DFT results

At the Stillinger-Weber (force field) level, ordered Hg0.5Cd0.5Se0.5Te0.5 (space group #160) (remark: without LO-TO splitting) shows a highest phonon wavenumber at q = 0 (without LO–TO splitting) of 240 cm^-1.